DFT results

Ba2CdBi2 (space group Cmc2_1), neutral Ba monovacancy (V_Ba) (7-fold site), 30-atom supercell, elemental reference states
functional: HSE06
remark: doubtful: it includes the strain energy of another functional's geometry
formation energy: 4.16 eV

Hf8NbC6 (space group C2/m)
functional: HSE06
remark: doubtful: it includes the strain energy of another functional's geometry
energy of mixing from Hf3C2 and Nb3C2 in the R-3m structure: 8.372 meV/atom

LaAg2Al2 (space group I4/mmm)
functional: WC
theoretical band gap: 0.00 eV

Ta4Mo(101) surface (space group I4/mmm), t_film = 9.5 Å
functional: r2SCAN
work function: 3.67 eV